crystal & symmetry & case & measured & theory & remark & work function [eV] \\
\hline
Ga-III & I4/mmm & (110) surface, 9.9 Å film & Ga (Cmce): work function 4.35 eV (polycrystal, 273 K, photoemission) & HSE12s & - & 4.30 \\
Au2Pt7 & P-31m & (10-10) slab, 8.4 Å film & - & GGA-PBEsol & - & 5.39 \\
Ir2FeTi3 & P4/mmm & (1 1 0) slab, 4.1 Å film & - & r2SCAN+rVV10 & - & 4.30 \\
Zn2Ni3Ti & P-3m1 & (10-10) slab, 10.6 Å film & - & r2SCAN meta-GGA & - & 3.97 \\
TaWC2 & P-6m2 & (11-20) surface, 5.9 Å film & - & HSE06 hybrid DFT & - & 4.35 \\
NaNiO2 (sodium nickel dioxide) & Pmmn & (0 1 0) slab, 11.3 Å film & - & r2SCAN+rVV10 & doubtful: a missing or small moment may come from starting with too little spin, or none & 4.12 \\
Ga2PdHf & Pnma & (1 0 0) slab, 6.5 Å film & - & rev-vdW-DF2 & doubtful & 4.52 \\
Zn3AuCa & - & (100)-oriented film, about 8 Å thick & - & vdW-DF2 & - & 3.89 \\